Simulation summary

Formula, Space group, Case, Functional, Remark, Result
Hf5Zr2N2, C2/m, interstitial F, DFT-r2SCAN, -, interstitial fluorine binding energy 3.78 eV; V(host + one F atom) − V(host) 3.7 Å³; change in total cell magnetisation on addition of one fluorine atom 0.00 Bohr magnetons
ZrNi4Zn(111), No. 216, spin polarisation off, RPBE, -, γ_surf 1.7 J m-2
CuSi15B8P8(11-2), No. 5, -, DFT-r2SCAN, -, γ_surf 1.5 J m-2
Na2AgP, P63/mmc, -, DFT-r2SCAN, -, shear modulus μ 27 GPa; Young's modulus of elasticity 66 GPa
Ba2CuO4, No. 139, -, DFT-r2SCAN, -, shear modulus μ 48 GPa; Young's modulus of elasticity 123 GPa
Zr5N2, C2/c, -, "a learned potential, on slabs that it relaxed and DFT didn't", -, "area-weighted surface energy of the Wulff shape (MLIP-relaxed slabs, no DFT relaxation) 2.24 J m-2; percentage area of the dominant form in the equilibrium habit, from slabs optimised with a machine-learned interatomic potential and not DFT 19 %; flatness of the Wulff construction from slabs optimized with a machine-learned interatomic potential and not with DFT 1.01; equilibrium crystal shape (ECS) elongation from MLFF-relaxed slabs without DFT relaxation 1.09; Wulff shape sphericity (MLIP-relaxed slabs, no DFT relaxation) 0.96"
In6WO12, R-3, (21-31) surface, r2SCAN+rVV10, perhaps lowered by a distortion, γ_surf 1.2 J m-2
CaMn7O12, Im-3, -, DFT-r2SCAN, -, heat of formation -2.2 eV atom⁻¹
Sc10In3Te3, No. 189, -, DFT-r2SCAN, -, calculated energy band gap 0.0 eV
Ti3CrAl2, No. 65, -, DFT-r2SCAN, -, elongation of the equilibrium morphology 1.01; ECS flatness 1.07; percentage area of the main crystallographic form in the equilibrium habit 17 %; mean surface energy of the equilibrium morphology 2.224 J m-2; formation energy of a 5 nm nanoparticle -0.023 eV atom⁻¹; sphericity of the equilibrium crystal shape 0.96
KTbTe2, R-3m, -, DFT-r2SCAN, -, heat of formation -1.7 eV atom⁻¹
Eu3In, P63/mmc, -, r2SCAN+rVV10, -, magnetic moment 5.5 Bohr magnetons per atom
AuGa15Bi8P8, No. 5, -, DFT-HSE06, -, calculated energy band gap 0.0 eV
Cu16SnSi7Se16S8, No. 6, -, r2SCANh, -, heat of formation -0.4 eV atom⁻¹
FeGa4, Im-3m, -, DFT-r2SCAN, -, magnetic moment 0.4 Bohr magnetons per atom
MgBeTe2, No. 122, -, G0W0 with spin-orbit coupling, -, calculated energy band gap 3.3 eV